r²SCAN+rVV10 predicts that AuLaSc (space group P4/nmm, tetragonal) has a density of 8.07 g/cm3, an E_hull (compound itself excluded from the hull) of -10 meV/atom, a cohesive energy of the solid of 4.75 eV atom⁻¹ and an electronic density of states at the Fermi level N(EF) of 0.86 per eV per atom.
DFT-r2SCAN predicts that a (001)-oriented CuS3ScSn surface (space group Cmc2_1, orthorhombic) has a γ_surf of 0.4 J m⁻².